Simulation summary

According to Boltzmann equation in r2SCAN, with Zn's mass set to 112.4, Mg$_{5}$ZnO$_{6}$ (C2/m, No. 12) (temperature: 300, mass of: Zn, mass: 112.4) has a four-phonon scattering fraction for heat-carrying modes at 300 K from the Boltzmann transport equation with r2SCAN and an altered atomic mass for one element of 10.3 %, a mean free path above which phonons carry half of the heat at 300 K (Boltzmann transport equation, r²SCAN, altered mass for one element) of 58.8 nm, a lattice thermal conductivity along the a axis at 300 K from the Boltzmann transport equation in r2SCAN with the atomic mass of one element changed of 15.48 W m-1 K-1, a r2SCAN lattice thermal conductivity κ$_{lat}$ in the b direction at 300 K from the Boltzmann transport equation with one element's mass altered of 15.03 W m-1 K-1 and a κ$_{ph}$ ∥ c (300 K, phonon BTE, DFT-r2SCAN, modified mass for one element) of 14.94 W m-1 K-1. At the Boltzmann equation in r2SCAN, with Be's mass set to 40 level, ZnBe$_{2}$Se$_{3}$ (Cc, No. 9) (temperature: 300, mass of: Be, mass: 40.0) shows a four-phonon scattering fraction for heat-carrying modes at 300 K from the Boltzmann transport equation with r2SCAN and an altered atomic mass for one element of 7.0 %, a mean free path above which phonons carry half of the heat at 300 K (Boltzmann transport equation, r²SCAN, altered mass for one element) of 126.8 nm, a lattice thermal conductivity along the a axis at 300 K from the Boltzmann transport equation in r2SCAN with the atomic mass of one element changed of 16.88 W m-1 K-1, a r2SCAN lattice thermal conductivity κ$_{lat}$ in the b direction at 300 K from the Boltzmann transport equation with one element's mass altered of 15.18 W m-1 K-1 and a κ$_{ph}$ ∥ c (300 K, phonon BTE, DFT-r2SCAN, modified mass for one element) of 16.57 W m-1 K-1. At the Boltzmann equation in r2SCAN, with Se's mass set to 127.6 level, Cu$_{2}$SiSe$_{3}$ (Cc, No. 9) (temperature: 300, mass of: Se, mass: 127.6) shows a four-phonon scattering fraction for heat-carrying modes at 300 K from the Boltzmann transport equation with r2SCAN and an altered atomic mass for one element of 13.2 %, a mean free path above which phonons carry half of the heat at 300 K (Boltzmann transport equation, r²SCAN, altered mass for one element) of 121.1 nm, a lattice thermal conductivity along the a axis at 300 K from the Boltzmann transport equation in r2SCAN with the atomic mass of one element changed of 3.58 W m-1 K-1, a r2SCAN lattice thermal conductivity κ$_{lat}$ in the b direction at 300 K from the Boltzmann transport equation with one element's mass altered of 3.56 W m-1 K-1 and a κ$_{ph}$ ∥ c (300 K, phonon BTE, DFT-r2SCAN, modified mass for one element) of 3.82 W m-1 K-1. According to Boltzmann equation in r2SCAN, with Sb's mass set to 209, Ga$_{8}$SbAs$_{7}$ (F$\bar{4}$3m, No. 216) (temperature: 300, mass of: Sb, mass: 209.0) has a four-phonon scattering fraction for heat-carrying modes at 300 K from the Boltzmann transport equation with r2SCAN and an altered atomic mass for one element of 8.5 %, a mean free path above which phonons carry half of the heat at 300 K (Boltzmann transport equation, r²SCAN, altered mass for one element) of 153.7 nm, a lattice thermal conductivity along the a axis at 300 K from the Boltzmann transport equation in r2SCAN with the atomic mass of one element changed of 21.77 W m-1 K-1, a r2SCAN lattice thermal conductivity κ$_{lat}$ in the b direction at 300 K from the Boltzmann transport equation with one element's mass altered of 21.77 W m-1 K-1 and a κ$_{ph}$ ∥ c (300 K, phonon BTE, DFT-r2SCAN, modified mass for one element) of 21.77 W m-1 K-1. At the Boltzmann equation in r2SCAN, with Mg's mass set to 60 level, Mg$_{3}$Se$_{2}$S (Cc, No. 9) (temperature: 300, mass of: Mg, mass: 60.0) shows a four-phonon scattering fraction for heat-carrying modes at 300 K from the Boltzmann transport equation with r2SCAN and an altered atomic mass for one element of 10.4 %, a mean free path above which phonons carry half of the heat at 300 K (Boltzmann transport equation, r²SCAN, altered mass for one element) of 104.2 nm, a lattice thermal conductivity along the a axis at 300 K from the Boltzmann transport equation in r2SCAN with the atomic mass of one element changed of 11.72 W m-1 K-1, a r2SCAN lattice thermal conductivity κ$_{lat}$ in the b direction at 300 K from the Boltzmann transport equation with one element's mass altered of 10.32 W m-1 K-1 and a κ$_{ph}$ ∥ c (300 K, phonon BTE, DFT-r2SCAN, modified mass for one element) of 11.57 W m-1 K-1. At the Boltzmann equation in r2SCAN+rVV10, with Hg's mass set to 112.4 level, HgCd$_{2}$Se$_{3}$ (Cc, No. 9) (temperature: 300, mass of: Hg, mass: 112.4) shows a four-phonon scattering fraction for heat-carrying modes at 300 K from the Boltzmann transport equation with r2SCAN and an altered atomic mass for one element of 43.1 %, a mean free path above which phonons carry half of the heat at 300 K (Boltzmann transport equation, r²SCAN, altered mass for one element) of 17.2 nm, a lattice thermal conductivity along the a axis at 300 K from the Boltzmann transport equation in r2SCAN with the atomic mass of one element changed of 1.23 W m-1 K-1, a r2SCAN lattice thermal conductivity κ$_{lat}$ in the b direction at 300 K from the Boltzmann transport equation with one element's mass altered of 1.08 W m-1 K-1 and a κ$_{ph}$ ∥ c (300 K, phonon BTE, DFT-r2SCAN, modified mass for one element) of 1.14 W m-1 K-1. At the Boltzmann equation in r2SCAN+rVV10, with Mg's mass set to 200.6 level, MgHg$_{2}$Te$_{3}$ (Cc, No. 9) (temperature: 300, mass of: Mg, mass: 200.6) shows a four-phonon scattering fraction for heat-carrying modes at 300 K from the Boltzmann transport equation with r2SCAN and an altered atomic mass for one element of 41.5 %, a mean free path above which phonons carry half of the heat at 300 K (Boltzmann transport equation, r²SCAN, altered mass for one element) of 9.7 nm, a lattice thermal conductivity along the a axis at 300 K from the Boltzmann transport equation in r2SCAN with the atomic mass of one element changed of 0.60 W m-1 K-1, a r2SCAN lattice thermal conductivity κ$_{lat}$ in the b direction at 300 K from the Boltzmann transport equation with one element's mass altered of 0.57 W m-1 K-1 and a κ$_{ph}$ ∥ c (300 K, phonon BTE, DFT-r2SCAN, modified mass for one element) of 0.63 W m-1 K-1. According to Boltzmann equation in r2SCAN+rVV10, with Ag's mass set to 300, Ag2CuTaTe4 (P-42m) (temperature: 300, mass of: Ag, mass: 300.0) has a four-phonon scattering fraction for heat-carrying modes at 300 K from the Boltzmann transport equation with r2SCAN and an altered atomic mass for one element of 19.6 %, a mean free path above which phonons carry half of the heat at 300 K (Boltzmann transport equation, r²SCAN, altered mass for one element) of 166.1 nm, a lattice thermal conductivity along the a axis at 300 K from the Boltzmann transport equation in r2SCAN with the atomic mass of one element changed of 2.23 W m-1 K-1, a r2SCAN lattice thermal conductivity κ$_{lat}$ in the b direction at 300 K from the Boltzmann transport equation with one element's mass altered of 2.23 W m-1 K-1 and a κ$_{ph}$ ∥ c (300 K, phonon BTE, DFT-r2SCAN, modified mass for one element) of 2.47 W m-1 K-1. At the Boltzmann equation in r2SCAN+rVV10, with Mg's mass set to 112.4 level, Mg2CdSe3 (Cc) (temperature: 300, grain: 20, mass of: Mg, mass: 112.4) shows a four-phonon scattering fraction for heat-carrying modes at 300 K from the Boltzmann transport equation with r2SCAN and an altered atomic mass for one element of 21.8 %, a mean free path above which phonons carry half of the heat at 300 K (Boltzmann transport equation, r²SCAN, altered mass for one element) of 157.5 nm, a lattice thermal conductivity along the a axis at 300 K from the Boltzmann transport equation in r2SCAN with the atomic mass of one element changed of 8.03 W m-1 K-1, a r2SCAN lattice thermal conductivity κ$_{lat}$ in the b direction at 300 K from the Boltzmann transport equation with one element's mass altered of 7.70 W m-1 K-1, a κ$_{ph}$ ∥ c (300 K, phonon BTE, DFT-r2SCAN, modified mass for one element) of 7.84 W m-1 K-1 and an average lattice thermal conductivity at 300 K for a grain size of 20 nm (BTE, r2SCAN, atomic mass of one element modified) of 1.90 W m-1 K-1. According to Boltzmann equation in r2SCAN, with Te's mass set to 32, Cu$_{2}$SiTe$_{3}$ (Cc, No. 9) (temperature: 300, mass of: Te, mass: 32.0) has a four-phonon scattering fraction for heat-carrying modes at 300 K from the Boltzmann transport equation with r2SCAN and an altered atomic mass for one element of 11.2 %, a mean free path above which phonons carry half of the heat at 300 K (Boltzmann transport equation, r²SCAN, altered mass for one element) of 234.5 nm, a lattice thermal conductivity along the a axis at 300 K from the Boltzmann transport equation in r2SCAN with the atomic mass of one element changed of 6.54 W m-1 K-1, a r2SCAN lattice thermal conductivity κ$_{lat}$ in the b direction at 300 K from the Boltzmann transport equation with one element's mass altered of 6.17 W m-1 K-1 and a κ$_{ph}$ ∥ c (300 K, phonon BTE, DFT-r2SCAN, modified mass for one element) of 6.54 W m-1 K-1. At the Boltzmann equation in r2SCAN, with Cd's mass set to 24.3 level, Mg$_{4}$CdSe$_{5}$ (P3m1, No. 156) (temperature: 300, mass of: Cd, mass: 24.3) shows a four-phonon scattering fraction for heat-carrying modes at 300 K from the Boltzmann transport equation with r2SCAN and an altered atomic mass for one element of 18.3 %, a mean free path above which phonons carry half of the heat at 300 K (Boltzmann transport equation, r²SCAN, altered mass for one element) of 82.8 nm, a lattice thermal conductivity along the a axis at 300 K from the Boltzmann transport equation in r2SCAN with the atomic mass of one element changed of 15.13 W m-1 K-1, a r2SCAN lattice thermal conductivity κ$_{lat}$ in the b direction at 300 K from the Boltzmann transport equation with one element's mass altered of 15.13 W m-1 K-1 and a κ$_{ph}$ ∥ c (300 K, phonon BTE, DFT-r2SCAN, modified mass for one element) of 11.45 W m-1 K-1. At the Boltzmann equation in r2SCAN+rVV10, with Zn's mass set to 200.6 level, Mg$_{2}$ZnTe$_{3}$ (Cc, No. 9) (temperature: 300, mass of: Zn, mass: 200.6) shows a four-phonon scattering fraction for heat-carrying modes at 300 K from the Boltzmann transport equation with r2SCAN and an altered atomic mass for one element of 12.5 %, a mean free path above which phonons carry half of the heat at 300 K (Boltzmann transport equation, r²SCAN, altered mass for one element) of 153.2 nm, a lattice thermal conductivity along the a axis at 300 K from the Boltzmann transport equation in r2SCAN with the atomic mass of one element changed of 4.49 W m-1 K-1, a r2SCAN lattice thermal conductivity κ$_{lat}$ in the b direction at 300 K from the Boltzmann transport equation with one element's mass altered of 3.77 W m-1 K-1 and a κ$_{ph}$ ∥ c (300 K, phonon BTE, DFT-r2SCAN, modified mass for one element) of 4.45 W m-1 K-1. According to Boltzmann equation in r2SCAN, with Mg's mass set to 65.4, MgZn$_{2}$S$_{3}$ (Cc, No. 9) (temperature: 300, mass of: Mg, mass: 65.4) has a four-phonon scattering fraction for heat-carrying modes at 300 K from the Boltzmann transport equation with r2SCAN and an altered atomic mass for one element of 17.1 %, a mean free path above which phonons carry half of the heat at 300 K (Boltzmann transport equation, r²SCAN, altered mass for one element) of 237.1 nm, a lattice thermal conductivity along the a axis at 300 K from the Boltzmann transport equation in r2SCAN with the atomic mass of one element changed of 24.28 W m-1 K-1, a r2SCAN lattice thermal conductivity κ$_{lat}$ in the b direction at 300 K from the Boltzmann transport equation with one element's mass altered of 22.78 W m-1 K-1 and a κ$_{ph}$ ∥ c (300 K, phonon BTE, DFT-r2SCAN, modified mass for one element) of 23.67 W m-1 K-1.